First-principles data

CdZn6O7 [No. 44] / MACE-MPA-0 (machine-learned potential) / lowest optical phonon frequency at Γ (imaginary shown as negative) 47.08 1/cm